When N(CH3)2_ads + NH3_ads → HN(CH3)2_ads + NH2_ads over Mo(110) is calculated with r²SCAN+rVV10//rev-vdW-DF2 (remark: the same calculation in rev-vdW-DF2 missed its lab check), the activation barrier from the separately adsorbed reactants is 0.85 eV.
We ran rev-vdW-DF2 on the reaction Ru(CH2CHCHCH2)* + O* → Ru* + CH2CHCHCH2O* on Ru(10-15) (remark: this method missed its lab check; an earlier saddle may be higher) and found that its activation barrier from the separately adsorbed reactants is 2.38 eV.